Computed values

We ran PBEsol on Cs2 S2 Te1 (Cmc2_1, orthorhombic) and found that its electron band mass is 0.55 m0.
When Ag1 H6 In1 Ru1 (P312, trigonal) is calculated with PBEsol (remark: doubtful: the gap is so narrow that the bands may be inverted), the electron band mass is 0.59 m0.
When P2 Zn1 (Pna2_1, orthorhombic) is calculated with r²SCAN, the electron band mass is 0.49 m0.
When Cu1 Na2 P1 S4 (I-4, tetragonal) is calculated with r²SCAN, the electron band mass is 1.71 m0.
We ran r²SCAN on In1 N2 Sc1 (R-3m, rhombohedral) and found that its electron band mass is 0.47 m0.
When As1 K4 Na2 Sb1 (P-6m2, hexagonal) is calculated with r²SCAN+rVV10, the electron band mass is 0.15 m0.
We ran r²SCAN+D3(BJ)-ATM on LuNbO4 (P21/c) (remark: doubtful) and found that its electron band mass is 0.70 m0.
We ran SCAN on As4 Li4 Mg3 Zn1 (P-43m, cubic) and found that its electron band mass is 0.32 m0.